compound & symmetry & theory & result \\
\hline
Ba4BiScTi4O15 & Cmmm & r²SCAN & n(Ba 5p) per atom summed over filled states 5.9; centroid of the occupied Ba 5p PDOS (E_VBM = 0) -10.12 eV; n(Bi 6s) per atom summed over filled states 1.9; centroid of the occupied Bi 6s PDOS (E_VBM = 0) -9.53 eV; n(Bi 6p) per atom summed over filled states 1.3; centroid of the occupied Bi 6p PDOS (E_VBM = 0) -3.45 eV \\
trigonal F6NaPbRb & P312 & r²SCAN & n(Rb 4p) per atom summed over filled states 6.0; centroid of the occupied Rb 4p PDOS (E_VBM = 0) -5.88 eV; n(Pb 6s) per atom summed over filled states 0.8; centroid of the occupied Pb 6s PDOS (E_VBM = 0) -5.21 eV; n(Pb 6p) per atom summed over filled states 0.7; centroid of the occupied Pb 6p PDOS (E_VBM = 0) -2.09 eV \\